Crystal; Symmetry; System; expt.; Functional; Remark; Calculated E_gap [eV]
MoC; Cmcm; at 8 GPa; MoC (NaCl type, Fm-3m) at ambient pressure: band gap = 0 eV (a metal, no gap); HSE06; -; 0.00
Te4Sb3AsBr4; Cm; -; -; HSE06+D3(BJ); -; 1.02
MgZnO₂; Cmmm; at 3 GPa; Mg0.5Zn0.5O (alloy): band gap = 4.5 eV (film, metastable solid solution); HSE06; -; 3.83
La₆Pb₃O₂; I4/mmm; on the lattice of La6Sn3O2; -; r²SCAN; -; 0.00
ilmenite-type NiTiO₃; -; -1% uniaxial strain along [0001]; -; HSE06; not the ground state; 4.07
Ga₇Al; Fm3̄m; -; -; r²SCAN; -; 0.00
SnSi₄GeC₄; Cm; -; -; LDA; -; 0.00
SrCa₂LaRh; P4/mmm; on the lattice of SrCa2LaNi; -; vdW-DF; -; 0.00
Zn4SSeTe2; Cm; -1.5% uniaxial strain along [010]; -; DD-r2SCANH; -; 1.58
In₅GaAs₃PSb₂; P1; -; -; r²SCAN; doubtful: the gap is so narrow that the bands may be crossed or inverted; 0.05
Zn₂CdHgS₃Se; Pm; +2.4% biaxial strain in the (001) plane, other dimensions held; -; evGW0@r2SCAN; -; 1.48
Al₃PAs₂; I4̄m2; -; -; PBEsol+D3; -; 1.30